Crystal	Space group	Case	Method	Result
LaCoIn5	P4/mmm	-	WC	density of states within about 0.2 eV of the Fermi level 0.408 states/eV per atom
Ti3In3Al2	P-62m	-	LDA	density of states within about 0.2 eV of the Fermi level 0.856 states/eV per atom
Cu5InP	P4/mmm	-	r²SCAN+rVV10	density of states within about 0.2 eV of the Fermi level 0.263 states/eV per atom
Ti5W	Cmmm	-	r2SCAN	density of states within about 0.2 eV of the Fermi level 1.348 states/eV per atom
NbMoRhAl	P4mm	-	WC	density of states within about 0.2 eV of the Fermi level 0.851 states/eV per atom; mean Fermi velocity 2.908 10⁵ m/s
TiWN2	P-6m2	-	r²SCAN+SOC	density of states within about 0.2 eV of the Fermi level 0.407 states/eV per atom; mean Fermi velocity 5.479 10⁵ m/s
Ag2Pd3Zn	P4/mmm	-	HSE06	density of states within about 0.2 eV of the Fermi level 0.193 states/eV per atom
Pd3Si2	R-3m	(0001) in-plane biaxial strain of +2.4%	HSE06	density of states within about 0.2 eV of the Fermi level 0.323 states/eV per atom; mean in-plane stress, positive in tension 4.941 GPa
PdNi2Tl	P4/mmm	-	AM05+SOC	density of states within about 0.2 eV of the Fermi level 1.148 states/eV per atom; largest spin moment on one atom 0.312 μB; largest orbital moment on one atom, in size 0.033 μB
Pb3Se4	C2/m	-	HSE06	density of states within about 0.2 eV of the Fermi level 0.408 states/eV per atom
FeB-type TiSi	-	(001) in-plane biaxial strain of +0.5%	r2SCAN	density of states within about 0.2 eV of the Fermi level 0.276 states/eV per atom; energy relative to the unstrained cell 0.745 meV/atom; mean in-plane stress, positive in tension 1.636 GPa
Ag2CuSbTe4	I-42m	-	r²SCAN+rVV10	density of states within about 0.2 eV of the Fermi level 0.344 states/eV per atom
LaSc2Zn	P4mm	-	rev-vdW-DF2	density of states within about 0.2 eV of the Fermi level 1.376 states/eV per atom; mean Fermi velocity 2.093 10⁵ m/s
SrPtZnAl2	I4mm	-	r²SCAN-L	density of states within about 0.2 eV of the Fermi level 0.520 states/eV per atom
VCu3	Pm-3m	-	HSE06	density of states within about 0.2 eV of the Fermi level 0.266 states/eV per atom; spin polarisation near the Fermi level -24.41 %; shear modulus (Hill average) 45.50 GPa; Young's modulus (Hill average) 120.4 GPa; elastic constant C11 152.2 GPa; elastic constant C12 93.60 GPa
gamma TiAl	-	-	MS2	density of states within about 0.2 eV of the Fermi level 0.823 states/eV per atom; mean Fermi velocity 3.925 10⁵ m/s
PtAl3	P-3m1	-	revTPSS	density of states within about 0.2 eV of the Fermi level 0.354 states/eV per atom; mean Fermi velocity 7.183 10⁵ m/s
Nb5Al3	Cmmm	-	r2SCAN	density of states within about 0.2 eV of the Fermi level 0.605 states/eV per atom
CrB-type NbB	-	biaxially strained by +1.6% in the (001) plane, cell otherwise fixed	OFR2	density of states within about 0.2 eV of the Fermi level 0.246 states/eV per atom; mean Fermi velocity 5.782 10⁵ m/s; energy relative to the unstrained cell 11.12 meV/atom; mean in-plane stress, positive in tension 9.746 GPa
YIrAl4Si2	P4/mmm	-	r²SCAN+SOC	density of states within about 0.2 eV of the Fermi level 0.257 states/eV per atom
Sc4As3Te	Cmmm	-	MS-B86bl	density of states within about 0.2 eV of the Fermi level 0.268 states/eV per atom
Hf3NbCN2	I4mm	-	SG4	density of states within about 0.2 eV of the Fermi level 0.364 states/eV per atom
Pd	Fm-3m	+1.5% biaxial strain in the (111) plane, other dimensions held	HISS	density of states within about 0.2 eV of the Fermi level 1.409 states/eV per atom; mean Fermi velocity 3.833 10⁵ m/s
TiPdIn	P6_3/mmc	-	LAK	density of states within about 0.2 eV of the Fermi level 0.746 states/eV per atom